Calculated properties

[DFT-r2SCAN] MnNi₂ZnN [P4/mmm]: largest sphere-integrated spin magnetisation = 2.90 Bohr magnetons
[DFT-r2SCAN] Cr2VS4 [Pbam]: largest sphere-integrated spin magnetisation = 2.70 Bohr magnetons, ΔE (lowest non-altermagnetic order minus lowest altermagnetic order) = -28 meV per magnetic atom
[DFT-r2SCAN] Y₆CoIr [Pmc2₁]: largest sphere-integrated spin magnetisation = 1.05 Bohr magnetons, average spin splitting in the highest 1 eV of occupied states = 0.027 eV, mean spin-splitting energy over the first 1 eV of the unoccupied bands = 0.022 eV, maximal spin polarization P of the charge current = 25 %, ΔE (lowest non-altermagnetic order minus lowest altermagnetic order) = 4.7 meV per magnetic atom
[DFT-r2SCAN] Li₄YOsO₆ [C2]: largest sphere-integrated spin magnetisation = 1.38 Bohr magnetons
[DFT-r2SCAN] CeAuZn [Pnma]: largest sphere-integrated spin magnetisation = 1.01 Bohr magnetons, ΔE (lowest non-altermagnetic order minus lowest altermagnetic order) = -6.5 meV per magnetic atom
[DFT-r2SCAN] TiTa₂VC₄ [P2/m]: largest sphere-integrated spin magnetisation = 0.73 Bohr magnetons
[r²SCAN+U+rVV10] K2NaVCl6 [Fm-3m]: largest sphere-integrated spin magnetisation = 1.74 Bohr magnetons
[r²SCAN+U] NASICON-type Na₄Fe₂(PO₄)₃: largest sphere-integrated spin magnetisation = 3.79 Bohr magnetons, ΔE (lowest non-altermagnetic order minus lowest altermagnetic order) = -43 meV per magnetic atom
[r²SCAN+U] CoZrF6 [R-3m]: largest sphere-integrated spin magnetisation = 2.66 Bohr magnetons
[DFT-r2SCAN] Ac2Mn2O3Se2 [I4/mmm]: largest sphere-integrated spin magnetisation = 3.98 Bohr magnetons, ΔE (lowest non-altermagnetic order minus lowest altermagnetic order) = -0.2 meV per magnetic atom
[DFT-r2SCAN] La2Mn3Sn5 [Ibam]: largest sphere-integrated spin magnetisation = 3.97 Bohr magnetons, ΔE (lowest non-altermagnetic order minus lowest altermagnetic order) = -29 meV per magnetic atom
[DFT-r2SCAN] La₂CoRh₃As₄ [P4̄m2]: largest sphere-integrated spin magnetisation = 1.59 Bohr magnetons
[r²SCAN+rVV10] UOCl [R3̄m]: largest sphere-integrated spin magnetisation = 2.15 Bohr magnetons
[DFT-r2SCAN] NiInIO6 [P42nm]: largest sphere-integrated spin magnetisation = 1.65 Bohr magnetons, ΔE (lowest non-altermagnetic order minus lowest altermagnetic order) = -15 meV per magnetic atom
[r²SCAN+U] KCuGaF6 [Pnma]: largest sphere-integrated spin magnetisation = 0.81 Bohr magnetons, ΔE (lowest non-altermagnetic order minus lowest altermagnetic order) = 0.0 meV per magnetic atom
[r²SCAN+U+rVV10] Rb₃KVCl₆ [R3̄c]: largest sphere-integrated spin magnetisation = 2.52 Bohr magnetons, average spin splitting in the highest 1 eV of occupied states = 0.000 eV, mean spin-splitting energy over the first 1 eV of the unoccupied bands = 0.010 eV, ΔE (lowest non-altermagnetic order minus lowest altermagnetic order) = 0.1 meV per magnetic atom